Calculated properties

In2 N4 W1 in I-42d, no. 122; r²SCAN; ΔHf -0.18 eV atom⁻¹
Ga1 Pt1 Te3 in R-3, no. 148, no spin; r2SCAN+rVV10; ΔHf -0.33 eV atom⁻¹
Mo1 O5 Si1 in P4/n, no. 85; r²SCAN; mean atomic volume 12.2 Å3/atom
Ga2 N1 Ti2 in P-6m2, no. 187; r²SCAN; mass density 5.86 g cm⁻³; decomposition energy ΔEd (compound minus competing phases) 70 meV/atom; cohesive energy Ec 4.98 eV atom⁻¹; D(EF) 0.41 per eV per atom
NiRh4Bi5 in P-6m2; r2SCAN+rVV10; net spin moment 0.00 μB per atom
F1 I3 N2 O2 Y2 Zr2 in C2/m, no. 12; r2SCAN+rVV10; mass density 5.34 g cm⁻³; decomposition energy ΔEd (compound minus competing phases) 29 meV/atom; cohesive energy Ec 6.07 eV atom⁻¹
Ni2Pd3Cu in P4mm; r²SCAN (remark: the magnetic order is undecided); maximum local moment m_max 0.93 Bohr magnetons; saturation magnetisation μ_0M_s 0.00 T; absolute DOS spin polarization at EF 0.00 %; energy of the lowest non-ferromagnetic order relative to the ferromagnetic state 0.0 meV per magnetic atom
Mo1 Ni2 O6 in C222, no. 21; r2SCAN+U; mean atomic volume 14.0 Å3/atom
Cd2 Cu3 O5 in Cmmm, no. 65; r2SCAN+U; ΔHf -0.90 eV atom⁻¹
Bi1 Na11 O16 Sn4 in P2, no. 3; r2SCAN+rVV10; mean atomic volume 12.1 Å3/atom
S1 Sc3 Se3 in Cm, no. 8; r2SCAN+rVV10; mass density 4.41 g cm⁻³; decomposition energy ΔEd (compound minus competing phases) 4 meV/atom; cohesive energy Ec 5.45 eV atom⁻¹; D(EF) 0.30 per eV per atom
CuAu3Te4 in C2/m; r2SCAN+rVV10; shear elastic modulus 6 GPa; E 17 GPa
Cr1 Ge2 O6 in Fdd2, no. 43; r2SCAN+U; mean atomic volume 9.4 Å3/atom
Hf4 La1 Mo2 in Pm, no. 6; r²SCAN; maximum local moment m_max 0.17 Bohr magnetons; saturation magnetisation μ_0M_s 0.00 T; absolute DOS spin polarization at EF 2 %; energy of the lowest non-ferromagnetic order relative to the ferromagnetic state 9 meV per magnetic atom
Po1 Te3 Tl2 in C2/m, no. 12; r²SCAN; mean atomic volume 36.2 Å3/atom
CuO in R-3c; r2SCAN+U; energy by which the lowest altermagnetic ordering is favored over its best non-AM competitor -3.2 meV per magnetic atom
Cr2 H5 Mn3 in P-3m1, no. 164; r²SCAN; ΔHf -0.01 eV atom⁻¹
F16 Mo4 Se1 in P-1, no. 2; r2SCAN+U+rVV10; net spin moment 0.00 μB per atom
C2 Ca1 O6 Sn1 in P-1, no. 2; r²SCAN; ΔHf -1.88 eV atom⁻¹
Co1 Cu1 F7 Sr1 in C2/c, no. 15; r2SCAN+U; mass density 4.12 g cm⁻³; decomposition energy ΔEd (compound minus competing phases) 38 meV/atom
Ag2 Ge1 Te4 Zn1 in I-42m, no. 121; r2SCAN+rVV10; net spin moment 0.00 μB per atom
scheelite-type yttrium vanadate in I4_1/a, no. 88; G0W0 with the Bethe-Salpeter equation (from r2SCAN); theoretical optical gap E_opt from G_0W_0 plus the Bethe-Salpeter equation 3.62 eV; lowest G₀W₀-BSE excitation energy at Q = 0 3.62 eV; theoretical Eb of the optical-gap exciton 1.18 eV; vs expt.: YVO4 (I41/amd): band gap = 3.7 eV (phosphor host, Eu activated)
Co2 Cu1 In1 Mn1 Si1 in P4/nmm, no. 129; r²SCAN (remark: the magnetic order is undecided); maximum local moment m_max 3.67 Bohr magnetons; saturation magnetisation μ_0M_s 0.89 T; absolute DOS spin polarization at EF 16 %; energy of the lowest non-ferromagnetic order relative to the ferromagnetic state 0.0 meV per magnetic atom
ordered Sc0.8In0.2N in R-3m, no. 166; r²SCAN; theoretical band gap Eg 0.44 eV